Calculated properties

glassy Hf2Si2O5N2, reaction Si-N + HCl → Si-Cl + H-N of one molecule with one Si-N bond, at one 1.72 Å bond picked as typical, with the attacked Si bonded to 2 O and 2 N, and the leaving N to 3 Si at angles of 109° and 128° to the bond by PBE0-D3(BJ) on r²SCAN+rVV10 geometries (remark: a learned potential made the glass) => computed band gap Eg at Γ of the pristine host (no molecule present) 4.96 eV, computed Γ–Γ gap of the periodic cell at the reactant-complex geometry 5.08 eV
glassy SrTiO3, reaction Ti-O + H2 → Ti-H + H-O of one molecule with one Ti-O bond, at one 1.8 Å bond picked as typical, with the attacked Ti bonded to 4 O, and the leaving O to 1 Ti and 4 Sr at angles of 83°, 86°, 106° and 120° to the bond by PBE0-D3(BJ) on r²SCAN+rVV10 geometries (remark: a learned potential made the glass) => computed band gap Eg at Γ of the pristine host (no molecule present) 5.50 eV, computed Γ–Γ gap of the periodic cell at the reactant-complex geometry 5.49 eV
amorphous LaAlO3, reaction Al-O + H2O → Al-OH + H-O of one molecule with one Al-O bond, at one 1.76 Å bond picked for a low transition state and for a low product, with the attacked Al bonded to 4 O, and the leaving O to 2 Al and 1 La at angles of 95° and 121° to the bond by r²SCAN+rVV10 (remark: a learned potential made the glass; the attacked bond doesn't fully break) => computed HOMO–LUMO gap of the transition-state cell at Γ 4.12 eV, computed supercell band gap at Γ in the product state 4.19 eV
amorphous GeS2, reaction Ge-S + H2 → Ge-H + H-S of one molecule with one Ge-S bond, at one 2.25 Å bond picked for a low transition state, with the attacked Ge bonded to 4 S, and the leaving S to 2 Ge at an angle of 104° to the bond by PBE0-D3(BJ) on r²SCAN+rVV10 geometries (remark: a learned potential made the glass; the molecule is no longer intact at the start) => computed Γ–Γ gap of the periodic cell at the reactant-complex geometry 2.63 eV